Simulation summary

- In₅N₂P₃ (Imm2), (100) surface plane, d_slab = 5.8 Å: PBE calculated E_g 0.66 eV
- Bi₂O₂Se (I4/mmm), (101) surface plane, d_slab = 7.3 Å: PBE ionization energy 4.64 eV [experimental value: Bi2O2Se (I4/mmm): ionisation energy 5.1 eV (n-type, valence band level)]
- Ga₂S₂Se (Cc): PBEsol calculated E_g 1.08 eV
- HfSnS₄ (P3m1), neutral V_S (site 1 of 4), relative to the pure elements, supercell of 24 atoms: r2SCAN (remark: doubtful: it includes the strain energy of another functional's geometry) ΔE_f 1.93 eV